crystal  space group  case  theory  remark  result
cubic rhodium aluminide  Pm-3m, #221  free-standing [100] nanowire (d = 0.82 nm), 12-atom Al6Rh6 repeat unit  r2SCAN  not checked against measurements  excess energy with respect to bulk at 0 K 0.953 eV per atom; excess energy normalized by the nominal surface area at 0 K 2.38 J m-2
gas-phase ion-pair formation e⁻ + W(tBu)F5 → WF5⁻ + tBu⁺ + e⁻  -  -  PBE0-D3(BJ)//ωB97X-D3(BJ)  not checked against measurements  thermodynamic threshold (T = 0 K) 6.15 eV
gas-phase reaction InMe2(hmds) → InMe2 + hmds  -  hmds: bis(trimethylsilyl)amido  CCSD(T)//PBE0-D3(BJ)  not checked against measurements  bond dissociation enthalpy, ΔH_298 360.8 kJ mol⁻¹
diamond-cubic Ge  Fd-3m  interstitial Co, in its lowest form at each charge  HSE06  -  isotropic elastic dipole in charge state +1 with the Fermi level at the VBM (positive for lattice expansion) 3.7 eV